First-principles data

N2 Rb1 (I4/mmm), +1.5% biaxial (100) strain at constant perpendicular cell length by LDA => theoretical E_gap 0.0 eV
Ba2ZrTiO6 (Fm-3m) by PBE (remark: doubtful) => mh* (harmonic average over directions) 1.246 m_0
wurtzite aluminum monophosphide by r²SCAN+D3(BJ) => atomic volume 20 A^3/atom
CaZn3O4 (I-42m) by PBEsol => mh* (harmonic average over directions) 1.062 m_0, GH 29.00 GPa, Young's modulus (Voigt–Reuss–Hill average) 80.74 GPa, C11 152.3 GPa, C12 114.9 GPa
Al2 Mg1 S2 Se2 (R-3m), under biaxial strain of -2.4% in the (0001) plane by MACE-MPA-0+D3(BJ) (machine-learned potential) => atomic volume 21 A^3/atom
tetragonal dicopper sulfide, uniaxial [110] strain of +0.5% by r²SCAN+D3(BJ)-ATM (remark: doubtful) => mh* (harmonic average over directions) 0.991 m_0 [lab value: unstrained Cu2S (γ): hole mass 0.58 m_e (single crystal, 300 K, thermoelectric power)]
famatinite Cu3SbS4 (I-42m), under biaxial strain of -1% in the (001) plane by LDA => electronic DOS in a window of about ±0.2 eV centered on the Fermi energy 0.198 states/eV per atom
Ga4 N3 P1 (Pmm2) by HSE06 (remark: doubtful: the step to a band edge, which was taken from another method's bands, may not hold here) => theoretical E_gap 1.0 eV
Sn3SeTe2 (P-3m1), at 8 GPa by PBEsol => volumetric change -11.61 %
ZrO2 (Pca21), +0.5% biaxial strain in the (001) plane by rigid-ion Morse (force field) => minimum optical phonon frequency ω_min at the Γ point (imaginary modes negative) 184.5 cm^-1
Al6 As1 P5 (C222) by LDA => atomic volume 20 A^3/atom
Ca2 Mg1 Ni1 O6 (P4/mmm) by BLYP (remark: doubtful) => maximum atom-resolved spin moment 0.416 μ_B
tungsten(IV) sulfide (P63/mmc), under biaxial strain of -2.4% in the (0001) plane by MACE-MPA-0+D3(BJ) (machine-learned potential) => E(ε) − E(0) 22.80 meV per atom, mean in-plane stress σ∥ (positive = tensile) -9.058 GPa
O8 Si2 Sn1 Ti1 (Imm2) by HSEsol => theoretical E_gap 3.5 eV
TiSSe (R3m) by rev-vdW-DF2 => atomic volume 21 A^3/atom
Cu1 Pt3 (Pmmm), uniaxial [001] strain of -2.4% by MACE-MPA-0 (machine-learned potential) => E(ε) − E(0) 6.321 meV per atom, stress along the uniaxial loading direction (positive for tension) -6.082 GPa
Ag1 In1 Ir4 O8 (F-43m) by PBEsol => electronic DOS in a window of about ±0.4 eV centered on the Fermi energy 0.396 states/eV per atom
PbSi5Ge6 (C2) by GFN1-xTB (tight binding) => mh* (harmonic average over directions) 0.172 m_0, GH 34.04 GPa, Young's modulus (Voigt–Reuss–Hill average) 87.88 GPa, Poisson's ratio (Voigt–Reuss–Hill average) 0.291, polycrystalline longitudinal elastic wave velocity vl 5.096 km s⁻¹
TiPS3 (C2/m) by rev-vdW-DF2 => average Ti-site bond length (6 nearest neighbors) 2.498 Å
ordered SrHf0.5Zr0.5O3 (P4/m) by PBEsol (remark: doubtful: it includes the strain energy of another functional's geometry) => ΔEf -3.4 eV per atom
As3 O14 P1 Si2 (P1), +2% biaxial (001) strain at constant perpendicular cell length by PBEsol (remark: doubtful) => E(ε) − E(0) 8.172 meV per atom
ordered W0.75Mo0.25S0.25Se1.75 (P3m1), under biaxial strain of +1% in the (0001) plane by GFN1-xTB (tight binding) => mh* (harmonic average over directions) 0.804 m_0, E(ε) − E(0) 2.213 meV per atom, mean in-plane stress σ∥ (positive = tensile) 1.857 GPa
titanium orthosilicate (Cmmm), at the lattice parameters of SnSiO4 by GW (G0W0@PBE) => theoretical smallest direct gap 2.632 eV
germanium(II) sulfide (R3m) by rev-vdW-DF2 (remark: without LO-TO splitting) => maximum zone-center phonon frequency (no LO-TO splitting) 192 cm^-1